Simulation summary

compound	system	theory	remark	result
HCHO* → HCO* + H* on Ir(111)	-	harmonic transition-state theory on r2SCAN+rVV10//rev-vdW-DF2	the same calculation in rev-vdW-DF2 missed its lab check on barriers; the saddle is mainly another motion than the bond's breaking	200 °C forward rate constant, log10(k/s⁻¹) 11.3; 300 °C forward rate constant, log10(k/s⁻¹) 11.6; 400 °C forward rate constant, log10(k/s⁻¹) 11.8; base-10 logarithm of the per-site reverse rate constant in s⁻¹ at 300 °C and unit coverages 3.8; log10 of the reactive sticking coefficient at 300 °C 0.0
N(CH₃)₂* → CH₃NCH₂* + H* on Mo(111)	-	harmonic transition-state theory on r2SCAN+rVV10//rev-vdW-DF2	the same calculation in rev-vdW-DF2 missed its lab check on barriers	200 °C forward rate constant, log10(k/s⁻¹) 6.7; 300 °C forward rate constant, log10(k/s⁻¹) 7.7; 400 °C forward rate constant, log10(k/s⁻¹) 8.5; base-10 logarithm of the per-site reverse rate constant in s⁻¹ at 300 °C and unit coverages 3.8
breakdown of SiClCH₃ already adsorbed on ruthenium (0001) into CH₃* and SiCl*	-	harmonic transition-state theory on r2SCAN+rVV10//rev-vdW-DF2	the same calculation in rev-vdW-DF2 missed its lab check on barriers	200 °C forward rate constant, log10(k/s⁻¹) 5.5; 300 °C forward rate constant, log10(k/s⁻¹) 6.7; 400 °C forward rate constant, log10(k/s⁻¹) 7.6; base-10 logarithm of the per-site reverse rate constant in s⁻¹ at 300 °C and unit coverages 5.2
cyclo[CH(SiCl₂)CHCHCHCH](ads) → Cp(ads) + SiCl₂(ads) on the Si-terminated (111) surface of C54-TiSi₂	-	harmonic transition-state theory on RPBE//rev-vdW-DF2	-	200 °C forward rate constant, log10(k/s⁻¹) 7.5; 300 °C forward rate constant, log10(k/s⁻¹) 8.4; 400 °C forward rate constant, log10(k/s⁻¹) 9.0
cyclo[CH₂CH₂CHCHCH₂CHCHCH]* → cyclo[CH₂CHCHCHCH₂CHCHCH]* + H* on Rh(111)	-	harmonic transition-state theory on optB88-vdW//rev-vdW-DF2	the same calculation in rev-vdW-DF2 missed its lab check on barriers	200 °C forward rate constant, log10(k/s⁻¹) 8.9; 300 °C forward rate constant, log10(k/s⁻¹) 9.6; 400 °C forward rate constant, log10(k/s⁻¹) 10.2; base-10 logarithm of the per-site reverse rate constant in s⁻¹ at 300 °C and unit coverages 5.7
formation of cyclo[C(CH₂CH₃)(Si)CHCHCHCH]* and Cl* from cyclo[C(CH₂CH₃)(SiCl)CHCHCHCH]* on the Si termination of IrSi(011) (lattice constants b < a < c)	-	harmonic transition-state theory on RPBE//rev-vdW-DF2	the saddle has no imaginary mode on a rigid slab	200 °C forward rate constant, log10(k/s⁻¹) 12.5; 300 °C forward rate constant, log10(k/s⁻¹) 12.5; 400 °C forward rate constant, log10(k/s⁻¹) 12.6; base-10 logarithm of the per-site reverse rate constant in s⁻¹ at 300 °C and unit coverages 8.9
SiIN(C(CH₃)(NCH(CH₃)₂))(CH(CH₃)₂)* → iPr-amd* + SiI* on the Si-terminated NiSi₂(111) surface	iPr-amd: N,N'-diisopropylacetamidinate	harmonic transition-state theory on RPBE//rev-vdW-DF2	the surface itself rearranges; a lower path, on which other bonds change too, may exist	200 °C forward rate constant, log10(k/s⁻¹) 3.6; 300 °C forward rate constant, log10(k/s⁻¹) 5.3; 400 °C forward rate constant, log10(k/s⁻¹) 6.5; base-10 logarithm of the per-site reverse rate constant in s⁻¹ at 300 °C and unit coverages 2.4
dissociation of Ta(NH₂)I* into Ta(NH₂)* and I* on N-terminated ε-TaN(101̄1)	-	harmonic transition-state theory on RPBE//rev-vdW-DF2	-	200 °C forward rate constant, log10(k/s⁻¹) 8.5; 300 °C forward rate constant, log10(k/s⁻¹) 9.3; 400 °C forward rate constant, log10(k/s⁻¹) 9.8; base-10 logarithm of the per-site reverse rate constant in s⁻¹ at 300 °C and unit coverages 11.6
the reaction B2* → 2 B* on Si-terminated PtSi(011) (axes b < a < c)	-	harmonic transition-state theory on RPBE//rev-vdW-DF2	the saddle has no imaginary mode on a rigid slab; the barrier may be too low, as DFT didn't follow the whole path	200 °C forward rate constant, log10(k/s⁻¹) -0.4; 300 °C forward rate constant, log10(k/s⁻¹) 1.9; 400 °C forward rate constant, log10(k/s⁻¹) 3.5; base-10 logarithm of the per-site reverse rate constant in s⁻¹ at 300 °C and unit coverages 6.4
CHCHCHC* → CCHCHC* + H* on Co(0001)	-	harmonic transition-state theory on optB88-vdW//rev-vdW-DF2	the same calculation in rev-vdW-DF2 missed its lab check on barriers	200 °C forward rate constant, log10(k/s⁻¹) 9.5; 300 °C forward rate constant, log10(k/s⁻¹) 10.2; 400 °C forward rate constant, log10(k/s⁻¹) 10.7; base-10 logarithm of the per-site reverse rate constant in s⁻¹ at 300 °C and unit coverages 8.9
carbon-depositing step CHC* → CH* + C* on aluminum-terminated Al₃Ta(110)	-	harmonic transition-state theory on RPBE//rev-vdW-DF2	the saddle has no imaginary mode on a rigid slab	200 °C forward rate constant, log10(k/s⁻¹) -0.3; 300 °C forward rate constant, log10(k/s⁻¹) 2.0; 400 °C forward rate constant, log10(k/s⁻¹) 3.7; base-10 logarithm of the per-site reverse rate constant in s⁻¹ at 300 °C and unit coverages 9.8
SiCl₂(CH₃)₂* → SiCl(CH₃)₂* + Cl* on Ni(111)	-	harmonic transition-state theory on rev-vdW-DF2	this method missed its lab check on barriers; further bonds break past the saddle	200 °C forward rate constant, log10(k/s⁻¹) 6.9; 300 °C forward rate constant, log10(k/s⁻¹) 7.8; 400 °C forward rate constant, log10(k/s⁻¹) 8.5; base-10 logarithm of the per-site reverse rate constant in s⁻¹ at 300 °C and unit coverages -1.5; log10 of the reactive sticking coefficient at 300 °C -3.9